Simulation summary

formula	symmetry	system	theory	remark	result	experiment
Al2FeSc	P4/mmm, no. 123	-	HSE06	doubtful: it includes the strain energy of another functional's geometry	formation energy per atom -0.32 eV atom⁻¹	-
B2Ir2LaN	I4/mmm, no. 139	phosphorus incorporated on the nitrogen sublattice (P_N), 1 in 5	r²SCAN+D3(BJ)+SOC	-	substitutional energy 2.10 eV	-
InSbSe	Cm, no. 8	-	rev-vdW-DF2	-	formation energy per atom -0.28 eV atom⁻¹	-
rock salt magnesium selenide	Fm-3m, no. 225	niobium incorporated on the magnesium sublattice (Nb_Mg), 1 in 16	GW (G0W0 from HSE06)	-	theoretical largest energy gap near the Fermi level 1.591 eV; theoretical energy gap between occupied and unoccupied states 1.201 eV	undoped MgSe (zinc blende, F-43m): band gap 4.05 eV (300 K)
S2Se2SnTi	Cm, no. 8	arsenic incorporated on the sulfur sublattice (As_S) (site 3 of 3), 1 in 12	r²SCAN+SOC	doubtful: it includes the strain energy of another functional's geometry	substitutional energy 1.64 eV	-
BiHf2NaO6	C2/m, no. 12	neutral sodium antisite on the hafnium site (Na_Hf), 30-atom cell	optPBE-vdW	-	theoretical largest energy gap near the Fermi level 1.907 eV; theoretical energy gap between occupied and unoccupied states 0.000 eV	-
4Hb-TaSe2	P63/mmc	S substituting for Se (site 2 of 2), 1 in 32	r²SCAN+D3(BJ)	doubtful: the cells may differ in a second way, such as a distortion that only some of them made, so their differences needn't come from the stated change	D(E) averaged from about 0.4 eV below to about 0.4 eV above EF 0.498 states/eV per atom	-
Au3Ag2In	Pmmn	(100) surface, 9.6 Å film	HSE06	-	D(E) averaged from about 0.2 eV below to about 0.2 eV above EF 0.269 states/eV per atom	-